First-principles data

Br4 Pd1 Pt1 (P2/c) / HSE06+D3 / heat of formation: -0.33 eV atom⁻¹
P1 Pt1 Y1 (P-6m2) / r2SCAN / ρ: 9.16 g/cm^3 / formation energy with respect to competing phases: -70 meV per atom / cohesive energy per atom: 5.91 eV atom⁻¹ / density of states at the Fermi level: 0.36 per eV per atom
Ag2 K1 S2 Tl1 (Pm) / r2SCAN+rVV10 / heat of formation: -0.51 eV atom⁻¹
ZrPdSi (Pnma) / r2SCAN / computed E_gap: 0.00 eV
Ba1 Mn4 P2 Si1 (P4/mmm) / r2SCAN / heat of formation: -0.70 eV atom⁻¹
N2 Tc3 (P3m1) / r2SCAN / volume: 11.0 Å³/atom
Ir3 Os3 Ta1 W1 (P63/mmc) / r2SCAN / ρ: 21.42 g/cm^3 / formation energy with respect to competing phases: 97 meV per atom / cohesive energy per atom: 8.01 eV atom⁻¹ / density of states at the Fermi level: 0.81 per eV per atom
Co3 Fe9 O16 (P-4m2) / r2SCAN+U / energy of bipolar splitting: 1.41 eV